First-principles data

Q: What does DFT (r2SCAN) give for Y2C2Te (space group C2/m)?
A: The theoretical band gap is 0.00 eV.

Q: What does hybrid DFT (HSE06) give for WS2 (space group P-62c)?
A: The theoretical band gap is 1.78 eV.
As measured, WS2 (2H, P63/mmc) has a band gap of 1.3 eV (indirect).

Q: What does DD-RSH-CAM with spin-orbit coupling give for La3Bi5O8I8 (space group Cmm2)?
A: The theoretical excess of the least direct gap over the band gap by DD-RSH-CAM is 0.01 eV.

Q: What does hybrid DFT (HSE06) give for BaLa2ZnSe5 (space group P21/c)?
A: The theoretical least direct gap is 2.82 eV.

Q: What does HSEsol give for ordered Cs2Li2CuGaSe2.5S1.5 (space group C2)?
A: The formation energy is -1.18 eV per atom.

Task: estimate the r2SCAN, against HSE06's band edges result for a N-for-S substitution in rocksalt MgS.
Answer: defect's donor level, below the conduction-band bottom 3.04 eV, height of N's acceptor level above the valence-band top 0.76 eV and defect's deepest level, from the nearer band edge 0.76 eV

Task: estimate the DFT (r2SCAN) result for CsNi2Si2 (space group I4/mmm).
Answer: bulk modulus 36 GPa

Q: What does DFT (r2SCAN) give for Fe12Al4C3 (space group Im-3m) (remark: the magnetic order is undecided)?
A: The magnetic moment is 0.07 μB per atom.

Q: What does DFT (r2SCAN) give for AlZr3Ge2Te3 (space group Pmmn)?
A: The volume is 21.9 Å³ per atom.

Task: estimate the hybrid DFT (HSE06) result for Cs2PtTe2S (space group P21/m).
Answer: theoretical band gap 1.44 eV

Q: What does hybrid DFT (HSE06) give for ZnGeTeO6 (space group P312)?
A: The theoretical least direct gap is 4.12 eV and the theoretical band gap with spin-orbit coupling is 3.97 eV.

Q: What does HSE06+D3 give for CaMg4S5 (space group R3m)?
A: The magnetic moment is 0.00 μB per atom.

Task: estimate the optB86b-vdW result for CsLiAl4Sb2Te4 (space group Imm2).
Answer: volume 31.9 Å³ per atom

Task: estimate the derived from HSE06, and from a hydrogen-like model (on r2SCAN's band mass), and from the study of a defect (r2SCAN, against HSE06's band edges) result for interstitial H in InAlO3 (space group R-3).
Answer: formation energy of H⁺ at hydrogen's donor level 2.43 eV

Q: What does the study of doping limits (r2SCAN+rVV10, against HSE06's band edges) give for stannite-type Cu2MgSnSe4?
A: The p-type doping limit above the valence-band top is 0.12 eV and the n-type doping limit below the conduction-band bottom is 0.36 eV.

Task: estimate the DFT (r2SCAN) result for Co3Ni2BeGe3 (space group P63/mcm).
Answer: formation energy -0.07 eV per atom

Q: What does hybrid DFT (HSE06) give for MgCdTeSe (space group R3m)?
A: The theoretical band gap is 1.83 eV.

Task: estimate the DFT (r2SCAN) result for Fe3Co4Al (space group P4/mmm).
Answer: energy of the cheapest swap of two unlike atoms -0.06 eV

Q: What does DFT (r2SCAN) give for V2Ag2C (space group P-3m1)?
A: The magnetic moment is 0.00 μB per atom.

Q: What does vdW-DF3-opt2 give for PbSnSe2 (space group Amm2)?
A: The formation energy is -0.49 eV per atom.

Q: What does r2SCAN+rVV10 give for PdRuSi2Te2 (space group P21/c)?
A: The magnetic moment is 0.00 μB per atom.

Task: estimate the DFT (r2SCAN) result for SrMg2As2 (space group Pnma).
Answer: density 3.80 g/cm³, energy above competing phases 98 meV/atom and cohesive energy 3.25 eV/atom

Q: What does the study of doping limits (r2SCAN+rVV10, against HSE06's band edges) give for ordered SiSe0.25S1.75 (space group C2)?
A: The p-type doping limit above the valence-band top is -0.74 eV, the n-type doping limit below the conduction-band bottom is -0.71 eV and the higher doping limit is -0.71 eV.

Q: What does DFT (r2SCAN) give for Ti5Pt2Cu3In3Sn2 (space group Cm)?
A: The formation energy is -0.44 eV per atom.

Q: What does DFT (r2SCAN) give for TaNbWOs (space group F-43m)?
A: The formation energy is -0.29 eV per atom.

Task: estimate the r2SCAN+rVV10 result for RbC8Te (space group C2/m).
Answer: volume 16.9 Å³ per atom

Q: What does DFT (r2SCAN) give for MnIr2Au2Al (space group P4mm)?
A: The density is 15.74 g/cm³, the energy above competing phases is 130 meV/atom, the cohesive energy is 5.04 eV/atom and the states at Fermi level is 0.48 per eV per atom.

Q: What does DFT (r2SCAN) give for CaZr(PO4)2 (space group I-4m2)?
A: The formation energy is -3.06 eV per atom.

Q: What does DFT (r2SCAN) give for ZnInGa2As3Te (space group Cmc21)?
A: The density is 5.45 g/cm³, the energy above competing phases is 53 meV/atom and the cohesive energy is 2.97 eV/atom.

Q: What does DFT (r2SCAN) give for the (130) ordered Ta0.5Nb0.5 surface (space group Cmmm)?
A: The surface energy is 2.62 J/m².

Task: estimate the DFT (r2SCAN) result for BaSrRu2Rh2As4 (space group P-4m2).
Answer: formation energy -0.89 eV per atom

Q: What does r2SCAN+rVV10 give for LaB2C2 (space group P4/mbm)?
A: The density is 5.31 g/cm³, the cohesive energy is 6.99 eV/atom and the states at Fermi level is 0.177 per eV per atom.